We ran PBE on orthorhombic RuTiSi (space group Pnma, orthorhombic) (remark: doubtful: it includes the strain energy of another functional's geometry) and found that its ΔH_f is -0.78 eV atom⁻¹.

We ran MS2 on trigonal Ga2PI (space group P3m1, trigonal) (remark: doubtful: it includes the strain energy of another functional's geometry) and found that its ΔH_f is -0.09 eV atom⁻¹.

We ran PBEsol on hexagonal CuCo (space group P-6m2, hexagonal) (remark: doubtful: it includes the strain energy of another functional's geometry) and found that its ΔH_f is 0.17 eV atom⁻¹.

When trigonal GeTaCSn (space group P3m1, trigonal) is calculated with LDA (remark: doubtful: it includes the strain energy of another functional's geometry), the ΔH_f is 0.68 eV atom⁻¹.